Computed values

[DFT-PBEsol] Zr-Pt-Cu compound ZrPt5Cu2 in I4/mmm (remark: without LO-TO splitting): highest phonon wavenumber at q = 0 (without LO–TO splitting) = 223 cm-1
[DFT-PBEsol] Sr4Co5Pd3Sn2Ge6 in Fmm2: calculated energy band gap = 0.00 eV
[DFT-r2SCAN] KCdCO3F in P-6m2, at 1.5 GPa: volumetric change = -2.017 %
[EAM (force field)] Co-Au compound CoAu5 in P4/mmm, biaxially strained by +1.5% in the (001) plane: elastic strain energy = 1.716 meV atom⁻¹, mean in-plane normal stress in the tension-positive convention = 1.078 GPa